{"formula": "the gas-phase oxidative addition Ru(CH3)Cp(CO) + CH4 → RuH(CH3)2Cp(CO)", "xc": "ωB97X-D3(BJ)", "remark": "a species has a lower, rearranged form; the path may end in a higher isomer of the product", "Hirshfeld charge on the Ru in the product [e]": 0.37}